{"compound": "reaction Ir(EtCp)(cod)* + O* → Ir(cod)* + cyclo[C(CH2CH3)(O)CHCHCHCH]* on Ir(100)", "system": "cod: 1,5-cyclooctadiene", "method": "harmonic transition-state theory on RPBE//rev-vdW-DF2", "remark": "the path may rise further; only an estimate, as no saddle converged", "log10 of the forward rate constant in s⁻¹ at 200 °C, per site at unit coverages": 5.9, "log10 of the forward rate constant in s⁻¹ at 300 °C, per site at unit coverages": 7.1, "log10 of the forward rate constant in s⁻¹ at 400 °C, per site at unit coverages": 7.9, "common logarithm of the rate constant of the back reaction in s⁻¹ per site, at 300 °C and unit coverages": -15.0}
{"compound": "the reaction MoCl4* → MoCl3* + Cl* on Mo(321) precovered with 7.2 CH3 per nm²", "system": "1.11 nm² cell", "method": "harmonic transition-state theory on rev-vdW-DF2", "remark": "this method missed its lab check on clean surfaces' barriers; the layer rearranges into a higher form than its reference, and a lower one may exist; an adsorbed state may be short-lived; the saddle has no imaginary mode on a rigid slab; the search may have missed a lower arrangement of the layer; may be too fast, as any rise to the separated fragments isn't counted", "log10 of the forward rate constant in s⁻¹ at 200 °C": 9.5, "log10 of the forward rate constant in s⁻¹ at 300 °C": 10.1, "log10 of the forward rate constant in s⁻¹ at 400 °C": 10.6}